vdW-DF2 run on orthorhombic Sr2PdCu3Sn4 (space group C222, #21), substitutional La on the Sr site, 1 out of 6 (remark: doubtful: it includes the strain energy of another functional's geometry) finished: substitutional energy = 0.02 eV
MACE-MPA-0 (machine-learned potential) run on tetragonal Ta3Ru4Al (space group P4/mmm, #123), substitutional Ge on the Al site, 1 out of 4 finished: substitutional energy = 1.25 eV
r²SCAN run on rhombohedral Ti3Ni4 (space group R-3, #148), substitutional Na on the Ni site (14-fold site), 1 out of 16 finished: substitutional energy = 2.70 eV
r2SCAN+rVV10 run on Ca3VN3 (space group Cmcm), Pb substituting for V, 1 in 4 finished: substitutional energy = 4.68 eV
HSE run on tetragonal Nb2MoNi (space group P4/mmm, #123), substitutional Ti on the Nb site, 1 out of 16 (remark: doubtful: the result may have an error that comes from the set-up or the analysis) finished: substitutional energy = -0.74 eV
r²SCAN run on monoclinic ordered Cs0.5K1.5MgPb (space group Pm, #6), substitutional Li on the Mg site, 1 out of 8 finished: substitutional energy = 0.29 eV
r2SCAN+SOC run on tetragonal ordered Ge0.125Si0.875 (space group P-4m2, #115), substitutional Bi on the Ge site, 1 out of 4 finished: substitutional energy = 1.87 eV
r2SCAN+rVV10 run on alpha-GeSe (space group Pnma), Te substituting for Ge, 1 in 16 finished: substitutional energy = 1.40 eV
GAM run on orthorhombic ordered In0.625Ga0.375As (space group Pmm2, #25), substitutional P on the As site (site 1 of 6), 1 out of 16 (remark: doubtful: it includes the strain energy of another functional's geometry) finished: substitutional energy = -0.05 eV
vdW-DF run on cubic Ni4CuIn (space group F-43m, #216), substitutional Ag on the Ni site, 1 out of 16 (remark: not the ground state; doubtful: it includes the strain energy of another functional's geometry) finished: substitutional energy = 1.08 eV
MS1 run on cubic Ti6Rh7Al16 (space group Fm-3m, #225), substitutional Cd on the Al site (9-fold site), 1 out of 16 (remark: doubtful: it includes the strain energy of another functional's geometry) finished: substitutional energy = 2.06 eV
GGA-PBEsol run on CaO, substitutional Cd on the Ca site, 1 out of 16 finished: substitutional energy = 3.81 eV